Compound; Space group; Case; Functional; Remark; Result
ferroelectric orthorhombic hafnium oxide; -; Vac_O-Vac_Hf, charge -1, spin 1/2, on the O site with 3 Hf at a mean 2.10 Å, about C1 symmetry, nucleus: O with 3 Hf at 2.03 to 2.14 Å, 2.72 Å from the atom with the most spin; HSE06; "this charge is never the stable one; the electron may be partly the host's own"; "¹⁷O A_iso -3.82 MHz; ¹⁷O dipolar hyperfine coupling T (A∥ = a_iso + 2T) -2.89 MHz; eQV_zz/h at the ¹⁷O nucleus 2.27 MHz; ηQ 0.41; Voronoi atomic spin population ρ 0.014 electrons; s-projected spin magnetization within the atom's PAW sphere 0.001 electrons"
pseudomorphic V overlayer on clean MgO(100); -; -; PBEsol; "the same calculation in r2SCAN+rVV10 missed its lab check on wetting; a layer relaxed to another structure in this method"; "incremental formation energy per atom of layer 2 vs. unstrained bulk metal -0.52 eV; incremental formation energy per atom of layer 3 vs. unstrained bulk metal -0.20 eV"
polar orthorhombic (Pca21) Hf0.5Zr0.5O2 with Al on 6.25% of the cation sites and compensating vacancies on 1.56% of the O sites; -; (111) film at -1% biaxial strain, one quasi-random Hf15Zr15Al2O63 cell, single domain, axis 1 the long one and 3 along the polarization as counted from fluorite; r2SCAN+rVV10; not checked against measurements; "piezoelectric modulus e33 -1.96 C/m2; piezoelectric modulus e31 -1.68 C/m2; piezoelectric modulus e32 -1.97 C/m2; piezoelectric modulus e15 -0.21 C/m2; piezoelectric modulus e24 0.83 C/m2"
O-deficient orthorhombic Pca2_1 HfO2 with uncompensated vacancies on 6.25% of the O sites; -; relaxed lattice, Hf32O60 simulation cell; r2SCAN; not checked against measurements; "one third of the trace of the static dielectric tensor at fixed strain 22.4; average ion-clamped dielectric constant ε∞ 5.74; long-axis (a) static dielectric constant, strain-clamped 20.9; clamped static relative permittivity along b 24.2; static relative permittivity εr along the polar c-axis at constant strain 22.2"
P21/c Hf0.5Zr0.5O2 with 25% of the cations replaced by Ti; -; zero pressure, one Hf12Zr12Ti8O64 SQS; r2SCAN+rVV10; -; "crystallographic density 7.220 g/cm^3; effective frequency of the polar phonons 331 cm-1"
Si0.5Ge0.5(100), with OH on each dimer's Si and H on its Ge, on alternate sides of the row; -; reaction O-H* + SiMe3(NMe2) → O-SiMe3* + HNMe2 (SiMe3(NMe2) = (dimethylamino)trimethylsilane), surface cell area 1.22 nm²; ωB97M-V//r2SCAN+rVV10; "r2SCAN+rVV10 missed its lab check on barriers; one random arrangement of the alloy"; "reaction barrier from the adsorbed state 0.46 eV; saddle-point energy relative to the isolated reactants -0.37 eV"
gas-phase silylation Ti(N(CH3)2)3Cp + SiH4 → Ti(N(CH3)2)3(SiH3) + CpH; -; -; PW6B95-D3(BJ)//ωB97X-D3(BJ); not checked against measurements; enthalpy barrier at 298 K with respect to the free reactants on the singlet potential energy surface 228.8 kJ/mol
H interstitial in amorphous In-Ga-O (In:Ga = 2:1); -; Ga–H–In bridge in charge state -1, Ga–H 1.56 Å, H–In 2.09 Å, min. H···O separation 2.45 Å; r2SCAN; "a learned potential made the glass; this method's wavenumbers just missed their lab check"; "highest harmonic vibrational frequency of H 1994 cm-1; QTAIM charge of H -0.45 e"
polar orthorhombic (Pca21) HfO2 with Sr on 3.12% of the cation sites and compensating vacancies on 1.56% of the O sites; -; uniform switching through the tetragonal structure, (111) film, ε_biax = -3%, one quasirandom Hf31SrO63 cell; r2SCAN; "not checked against measurements; the tetragonal structure is no minimum here, so the path may pass by others"; "energy barrier to polarisation reversal, ΔEb 55.5 meV per formula unit; end-point energy difference of the switching path (final minus initial) at fixed dopant arrangement 45.4 meV per formula unit; Ps along c (ΔP/2) 52.5 μC cm⁻²"
reaction CoHCl(g) → CoCl(g) + H(g); -; -; r2SCAN-D4//ωB97X-D3(BJ); not checked against measurements; bond dissociation energy at 0 K 2.62 eV
gas-phase reaction MoCl3(OiPr)2 → MoCl2(OiPr)2 + Cl; -; -; CCSD(T)//PBE0-D3(BJ); -; ΔH_diss(298 K) of the bond 270.1 kJ/mol
one Pt atom on free-standing monolayer h-BN with a V_B + 3 O complex (single B vacancy, 3 rim atoms replaced by O); -; -; r2SCAN+rVV10; this method missed its lab check; "Eb at the lowest-energy site, relative to the free atom (positive = bound) 1.77 eV; energy at the top of the pass-through barrier, relative to the atom far from the sheet 0.28 eV; energy change on moving one Pt atom from the bulk to its most stable site 4.34 eV; energy relative to bulk Pt at the transition state for passing through 6.39 eV; energy relative to an adatom on the pristine sheet at its deepest site -0.06 eV; energy change from an adatom on the pristine sheet to the transition state for crossing the sheet 1.99 eV"
He–La pair (neutral atoms, isolated); -; lowest electronic state found, positive when La carries the partial positive charge; scalar-relativistic r2SCAN; -; "μ(R = 0.35 Å) 2.63 D; μ(R = 0.4 Å) 2.85 D; μ(R = 0.45 Å) 2.59 D; μ(R = 0.5 Å) -0.56 D; μ(R = 0.6 Å) -0.67 D; μ(R = 0.7 Å) -0.15 D"
scandium trialuminide (Al3Sc); Pm-3m; (100) facet, outer planes as cut: Al2/AlSc/Al2/AlSc at depths of 0.0/2.0/4.1/6.1 Å; r2SCAN+rVV10//rev-vdW-DF2; not checked against measurements; WF 4.4 eV
gas-phase ion-pair formation e⁻ + Me2SO2 → CH3SO2CH2⁺ (rearranged) + H⁻ + e⁻; -; parent molecule: dimethyl sulfone; ωB97M-V//ωB97X-D3(BJ); not checked against measurements; thermochemical threshold at 0 K 11.16 eV
amorphous Si3N4 with 4.3 NH2 and 4.3 NH per nm²; -; reaction N-H* + HfI4 → N-HfI3* + HI, 1.16 nm² cell, gas at 10 Pa; transition-state theory on ωB97M-V//r2SCAN+rVV10; "r2SCAN+rVV10 missed its lab check on sticking probabilities; includes a surface proton's move; its edge-sharing tetrahedra may be unusually reactive; one patch of a glass that a learned potential made; the slab has a lower form"; "Arrhenius activation energy for reaction from the adsorbed state (250 °C) 1.00 eV; log10 k_fwd (k_fwd in s⁻¹, adsorbed reactant) at 250 °C 2.1"
non-crystalline Si4O5N2; -; one CH4 molecule, lowest-energy solute site in one amorphous cell, centred 2.53 Å from the nearest atom of the solute-free host, minimum solute–host separation r(H–O) = 2.20 Å; r2SCAN+rVV10; "not checked against measurements; a learned potential made the glass"; "solution energy E_sol (gas-phase reference, negative = bound) -0.01 eV; zero-point energy correction to the solution energy 0.10 eV"
the C54 TiSi2(001) / 28.8 O atoms per nm² / C54 TiSi2(001) junction; -; listed from the bottom up, close-packed rows parallel, with a the shortest axis and c the longest; LDA + Landauer transport; "the same calculation in r2SCAN missed its lab check on sharp joins of pure metals; an idealized interface; tunneling, so only an order of magnitude; its magnetic state is unsure; a lower structure may exist"; "RA 690 fΩ m²; mean reflection coefficient for electrons 99.7 %; G/A (Landauer) 0.001446 ×10¹⁵ S/m²"
AlCp adsorbed on Al-terminated RuAl(100); -; -; rev-vdW-DF2; -; "shortest adsorbate-surface Al-Al bond length 2.66 Å; longest aluminum-carbon bond length in the adsorbate 2.32 Å; carbon–carbon bond length in the adsorbate 1.42 Å"
Rh; Fm-3m; Sn on Rh's site; RPBE; the same calculation in PBEsol missed its lab check; isotropic elastic dipole (positive for lattice expansion) 8.7 eV
electron-induced loss of a singly charged hydrogen cation from gas-phase FeH(CO)2 leaving neutral Fe(CO)2 and 2 free electrons; -; -; B2GP-PLYP-D3(BJ)//ωB97X-D3(BJ); "not checked against measurements; the double hybrid and the other functionals disagree; a ground state's spin is unsure; spin-contaminated"; thermochemical threshold at 0 K 15.18 eV
rutile tin dioxide; -; Ca_Sn defect, optimal growth conditions for doping, Ca at -5.77 eV and Sn at -3.41 eV on a chemical-potential scale where the pure elements are 0; r2SCAN with HSE06 band edges + a polaron self-interaction correction; not checked against measurements; "ΔEf(q = -1) with the Fermi energy at the VBM 5.71 eV; formation energy with the Fermi level at midgap 4.28 eV"
ZnO:Ti (P6₃mc) with [Ti] = 8.8×10²⁰ cm⁻³ (2.08% of Zn sites); -; periodic dopants in charge state q = 0, undoped lattice parameters from r2SCAN, w/o SOC; TASK on r2SCAN geometries; not checked against measurements; "total magnetic moment per dopant 0.26 Bohr magnetons; spin magnetic moment at the Ti site 0.26 Bohr magnetons; spin magnetic moment on the atoms coordinating Ti -0.04 Bohr magnetons"
amorphous InGaZnO4 generated with a cooling rate of 3 K/ps; -; O atom (neighbours Ga at 1.98 Å (which has 5 O), In at 2.16 Å (4 O), In at 2.22 Å (6 O), In at 2.32 Å (6 O)), quenched configuration 2, free of defects, after an energy-lowering rearrangement, broadening width 1 eV, measured ZnO peak used as the energy calibration standard; r2SCAN with half a core hole; "such values missed their lab check; a learned potential made the glass"; "oxygen K-edge XAS onset (0.25 Mb cross-section threshold) 531.78 eV; absorption-weighted mean photon energy ⟨E⟩ at the O K edge from 528 to 548 eV 538.34 eV; O K-edge NEXAFS peak position (1st of 2) 533.5 eV; O K-edge XAS peak position (peak 2 of 2) 537.8 eV"
O* on Mo(110) with 1.7 pre-adsorbed C6H6* per nm²; -; supercell area of 1.75 nm²; rev-vdW-DF2; "this method missed its lab check on clean surfaces; the clean surface's cell may differ in width"; change in adsorption energy relative to the clean surface (positive = weaker binding) -0.04 eV
hydroxylated α-Al2O3(0001) (15.3 bridging OH/nm²); -; "O atom (in C8H10O2Ru; bonded to C; one of 2 alike) of the adsorbed product of the step Ru(dmbd)(CO)3 → Ru(dmbd)(CO)2* + CO (dmbd = 2,3-dimethylbutadiene), coverage = 0.73/nm2"; r2SCAN on r2SCAN+rVV10 geometries; the product may have lower forms; "Q_Bader of O (ground state) -1.18 e; Bader charge on O in the core-hole state, including the charge of the hole -0.70 e; gain in QTAIM electron population of the adsorbate due to the core hole (exaggerates the charge transfer) 0.12; initial-state O 1s CLS range over like atoms (max − min) 0.07 eV"
GaAs; P63mc; I1 stacking fault on (0001), repeated every 49 Å; HSE06 on r2SCAN geometries; -; theoretical band gap of the perfect crystal 1.354 eV
short-circuited V(001)/BaTiO3(001)/V(001) capacitor with a tetragonal P4mm film; -; 17 cation planes thick, ending in TiO2, bcc V strained to fit the film, abrupt single-domain model, at the interface that the polarization points toward; r2SCAN+rVV10; "not checked against measurements; the electrode is strained by up to 5.9%"; "interfacial Ba–V contact density (Ba in the film, V in the electrode) 25.4 per nm²; minimum distance between Ba in the film and V in the electrode 4.41 Å; average Ba–V contact length (Ba in the film, V in the electrode) 4.41 Å"
rutile (titanium dioxide); -; Vac_O defect, charge +1, spin 1/2, about Cs symmetry, nucleus: Ti with 6 O at 1.91 to 1.99 Å, 3.51 Å from the atom with the most spin; PBEsol on HSE06 geometries; "the defect's images may have set the spin's place; its structure isn't quite that of the measured centre"; Voronoi atomic spin population ρ 0.031 electrons
gas-phase abstraction Ru(Me-amd)2(CO)2 + H → Ru(CH3NC(CH3)NCH2)(Me-amd)(CO)2 + H2; -; Me-amd: N,N'-dimethylacetamidinate; PBE0-D3(BJ)//ωB97X-D3(BJ); the same calculation in ωB97M-V missed its lab check on transition metals' reaction enthalpies; enthalpy change of the reaction at 298 K -76.3 kJ/mol
monoclinic zirconia; P21/c; F_i-Ge_Zr, charge -1, on the O site with 3 Zr at 2.05 to 2.16 Å, atom: F with 3 Zr at 2.17 to 2.45 Å, 7 O at 2.39 to 2.77 Å and 1 Ge at 2.71 Å, part of the defect; r2SCAN ΔSCF; such values missed their lab check, which had only other elements; "ΔEB(F 1s) relative to F_O (q = +1) -1.65 eV; initial-state contribution to the F 1s core-level shift relative to substitutional F on the O site in charge state +1 -1.51 eV; final-state relaxation contribution to the F 1s BE shift (reference: F on the O sublattice at charge +1) -0.14 eV"
amorphous indium gallium zinc oxide with an atomic ratio of In:Ga:Zn = 1:1:4; -; "Ga atom (bonded to 4 O; 3.26 Å from the defect) at an O vacancy holding two H (charge 0; as two H on metals; the missing O was bonded to 1 Ga and 2 Zn; nearest metals Zn at 1.8 Å, Zn at 1.9 Å, Ga at 2.4 Å, Zn at 3.3 Å and Ga at 3.3 Å)"; LAK on r2SCAN geometries; "such values missed their lab check; a learned potential made the glass"; ⁷¹Ga C_Q -8.5 MHz